- Lu4MgHgS8 (space group F-43m): mBJ average electron effective mass 0.29 mₑ
- (11-20) InGaSbAs surface (space group R3m), 8.6 Å thick film: DFT-PBEsol γ_surf 0.53 J/m^2
- (110) TiRuNiAl surface (space group P4mm), 4.3 Å thick film: DFT-PBE WF 4.64 eV
- TeSe3 (space group Cmmm): rev-vdW-DF2 average volume per atom 25.4 A^3/atom